A surface Si atom (bonded to 3 N, and to C of the adsorbate; 0.2 Å below the adsorbate-free surface's top heavy atom) beside intact adsorbed AlEt3 on bare (0001)-oriented β-Si₃N₄ surface (coverage 0.67 × 10¹⁴ cm⁻²) was studied in PBEsol ΔSCF on r²SCAN+rVV10 geometries (remark: its lab check passed, but had no case like this; the surface is metastable, as it has a lower form; at best metastable, as a reacted form is lower), where its EB(Si 2p3/2) (adsorbate-free surface E_vac = 0, calibrated to one experimental line) equals 106.20 eV and its Si 2p3/2 binding energy shift relative to the substrate peak equals -0.53 eV.

A surface Si atom (bonded to 3 Si, and to S of the adsorbate; 0.2 Å above the adsorbate-free surface's top heavy atom) beside reacted H2S (split into SH (on Si) and H (on Si)) on bare Si(111), with adatoms and rest atoms (2×2) (coverage 0.65 per nm²) was studied in r²SCAN ΔSCF on r²SCAN+rVV10 geometries (remark: its lab check passed, but had no case like this; the real surface's full reconstruction is left out; other products may be lower), where its EB(Si 2p3/2) (adsorbate-free surface E_vac = 0, calibrated to one experimental line) equals 104.86 eV, its Si 2p3/2 binding energy shift relative to the substrate peak equals 0.78 eV, its initial-state part of BE(Si 2p3/2) − BE(substrate Si 2p3/2) equals 0.80 eV and its final-state contribution to the Si 2p3/2 core-level shift relative to the substrate peak equals -0.02 eV.

A surface Si atom (bonded to Si and 2 Ge, and to N of the adsorbate; 0.6 Å below the adsorbate-free surface's top heavy atom) beside intact adsorbed Hf(NMe2)4 on bare Si₀.₅Ge₀.₅(100) slab with surface dimers buckled in a p(2 × 2) pattern (coverage 0.82 × 10¹⁴ cm⁻²) was studied in PBEsol ΔSCF on r²SCAN+rVV10 geometries (remark: its lab check passed, but had no case like this; one random arrangement of the alloy; a bond of the surface opens), where its EB(Si 2p3/2) (adsorbate-free surface E_vac = 0, calibrated to one experimental line) equals 104.61 eV and its Si 2p3/2 binding energy shift relative to the substrate peak equals 0.32 eV.